Computed values

WGeC2 in P3m1 | PET-OMat-S (machine-learned potential) | formation enthalpy 0.61 eV per atom